According to DFT (PBEsol), (Li, Si)-codoped w-GaN with Li on 8.33% and Si on 16.7% of cation sites (fully relaxed, single Ga36Si8Li4N48 SQS) (remark: not checked against measurements) has a static permittivity perpendicular to c (at fixed strain) of 10.24 and a static permittivity along c (at fixed strain) of 10.95. According to DFT (PBEsol), Y-doped wurtzite Al0.75Sc0.25N with Y on 8.33% of cation sites ((0001) film with ε_xx = ε_yy = +1% in the film plane, one Al32Sc12Y4N48 SQS supercell, all dipoles reversed together via the layered hexagonal structure) has a spontaneous polarization (half the charge switched along c) of 99.9 μC/cm². According to PBEsol + dilute-defect thermodynamics, HfAl (Cmcm) (0.2 at.% excess Hf) (remark: the same calculation in r2SCAN missed its lab check on diffusion in compounds) has an effective activation energy at 300 °C of diffusion by the Al vacancy, formation plus migration (along c) of 2.52 eV, an effective activation energy at 300 °C of diffusion by the Hf vacancy, formation plus migration (along c) of 5.19 eV, an effective activation energy at 300 °C of diffusion by the Hf antisite-vacancy pair, formation plus migration (along c) of 2.25 eV, an effective activation energy at 300 °C of diffusion by the Al interstitial, formation plus migration (along c) of 5.09 eV and an effective activation energy at 300 °C of diffusion by the Hf interstitial, formation plus migration (along c) of 4.39 eV. According to r2SCAN ΔSCF on r2SCAN+rVV10 geometries, an F atom (bonded to Si of the surface) of reacted hexafluorobutadiene (split into C4F5 (on Co and Si) and F (on Si)) on bare CoSi2(111), ending in a Si-Co-Si trilayer (coverage 0.91 per nm²) (remark: not checked against measurements; other products may be lower) has a core-level F 1s binding-energy shift (relative to F bonded to C in gaseous C4F6, 1.35 Å from its heavy neighbour, after adding the adsorbate-free surface's work function) of -3.92 eV, an initial-state part of the F 1s shift (relative to F bonded to C in gaseous C4F6, 1.35 Å from its heavy neighbour, after adding the adsorbate-free surface's work function) of -1.11 eV and a final-state (screening) part of the F 1s shift (relative to F bonded to C in gaseous C4F6, 1.35 Å from its heavy neighbour, after adding the adsorbate-free surface's work function) of -2.81 eV. At the r2SCAN meta-GGA level, a Ga atom (bonded to 4 O; 3.93 Å from the defect) at an O vacancy (charge +2; the missing O was bonded to 3 Ga; nearest metals Ga at 2.0 Å, Ga at 2.2 Å, Ga at 2.3 Å, Ga at 3.2 Å and Ga at 3.9 Å) in a-In-Ga-O (cation ratio In:Ga = 1:5) (remark: such values missed their lab check; a learned potential made the glass; the sign means little, as η is near 1) shows a quadrupole coupling C_Q of ⁷¹Ga of 9.1 MHz and a field-gradient asymmetry η of 0.94. At the ωB97M-V//ωB97X-D3(BJ) level, gaseous CF3S (remark: not checked against measurements) shows an adiabatic ionization energy (the cation is rearranged) of 9.29 eV. At the r2SCAN meta-GGA level, a-InGaZnO (In:Ga:Zn = 1:3:2) with one O atom replaced by N (site-averaged) (remark: a learned potential made the glass; not checked against measurements, and a related check on crystals missed) shows a reaction energy of filling the O vacancy (negative if favourable) (from ½N2, charge 0 when empty and -1 when filled, Fermi level at the conduction band minimum) of 0.01 eV and a reaction energy of filling the O vacancy (negative if favourable) (from ½N2, charge +2 when empty and -1 when filled, Fermi level at the conduction band minimum) of -0.28 eV. At the scalar-relativistic Hartree-Fock level, the Ga + Br system (two neutral atoms in free space) (lowest-energy electronic solution found, vs. two non-interacting atoms) (remark: not checked against measurements) shows an interaction energy (0.25 Å apart) of 10992.6 eV, an interaction energy (0.3 Å apart) of 7167.5 eV, an interaction energy (0.35 Å apart) of 4750.1 eV, an interaction energy (0.4 Å apart) of 3304.5 eV, an interaction energy (0.45 Å apart) of 2379.7 eV and an interaction energy (0.5 Å apart) of 1729.5 eV.